Simulation summary

compound; symmetry; method; distance to the next valence band [eV]
monoclinic SnPd2Ti2Ge; Pm, monoclinic; r2SCAN; 0.00
C17H20O; Cc; r2SCAN+rVV10; 0.00
double perovskite NbAlCa2O6; -; r2SCAN; 0.00
triclinic AlAg9S6; P1, triclinic; r2SCAN; 0.00
monoclinic InZnKP2; C2/m, monoclinic; r2SCAN+rVV10; 0.11
trigonal Sn2BaTe3; P-3m1, trigonal; r2SCAN+rVV10; 0.98
tetragonal Cs3Ge2Cl7; I4/mmm, tetragonal; r2SCAN+rVV10; 0.53
monoclinic K6BrF5; C2/m, monoclinic; r2SCAN; 0.01
C24H37AuCl4O10; P-1; r2SCAN+rVV10; 0.03
CsDyCdSe3; Cmcm; r2SCAN+rVV10; 0.01
CuBeAsO4; I-4; r2SCAN; 0.43
trigonal TaUCsS6; P312, trigonal; r2SCAN+rVV10; 0.35
tetragonal InRh2Nb2Sb; I-42d, tetragonal; r2SCAN; 0.00
C10H15N9Zn; P-1; r2SCAN+rVV10; 0.00
tetragonal Bi2Mg2Sr; I4/mmm, tetragonal; r2SCAN+rVV10; 0.67
Ti2OsPdSb2; I-42d; r2SCAN; 0.00
C19H13N; C2/c; r2SCAN+rVV10; 0.00
monoclinic CuRbCsAs; P2_1/m, monoclinic; r2SCAN+rVV10; 0.56
Li2AgAsSe4; I-4; r2SCAN+rVV10; 0.00
tetragonal Zn4CsP3; P4/mmm, tetragonal; r2SCAN; 0.00
Y(SeO4)Cl; C2/m; r2SCAN; 0.31
orthorhombic BeLuRbS3; Cmcm, orthorhombic; r2SCAN; 0.00
monoclinic C10H18CdO9; C2/c, monoclinic; r2SCAN+rVV10; 0.00
trigonal SnAlSrH; P3m1, trigonal; r2SCAN; 0.00
triclinic C5H6N2O2S; P-1, triclinic; r2SCAN+rVV10; 0.01
K2PbS2; P21/c; r2SCAN+rVV10; 0.36
orthorhombic Cs4ICl3; Cmmm, orthorhombic; r2SCAN+rVV10; 0.09
rhombohedral Ce3N4; R-3m, rhombohedral; r2SCAN; 0.37
tetragonal ScBaTe2F; P4/mmm, tetragonal; r2SCAN+rVV10; 0.47
orthorhombic Er2TeSe2; Immm, orthorhombic; r2SCAN+rVV10; 0.11
monoclinic CuAcPbS3; P2_1/m, monoclinic; r2SCAN+rVV10; 0.01
spinel Sc2ZnSe4; -; r2SCAN; 0.00